Crystal & Theory & Remark & Shortest distance to an Co atom at the most stable adsorption site [Å] & Vertical adatom height in the most favourable adsorption site, referenced to the clean surface's outermost atom [Å] & q_Bader at the most stable adsorption site [e] & Adatom spin moment magnitude (Hirshfeld) at the preferred adsorption site [Bohr magnetons] \\
\hline
Co self-adatom on Co(0001) with 25 at.% In in the outermost layer & RPBE & the adatom is metastable, as it's lower once it enters or rearranges the surface; the added element's arrangement is assumed & 2.30 & 0.74 & -0.07 & 2.03 \\